Simulation summary

- monoclinic C16H18O3 (No. 4): r2SCAN+rVV10 closest H–O contact distance 0.98 Å, closest C–H contact distance 1.08 Å, closest C–O contact distance 1.24 Å, nearest-neighbour spacing d(C–C) 1.35 Å
- monoclinic Rb2TlInCl6 (No. 14): r2SCAN+rVV10 closest In–Cl contact distance 2.52 Å, closest Tl–Cl contact distance 3.06 Å, closest Rb–Cl contact distance 3.25 Å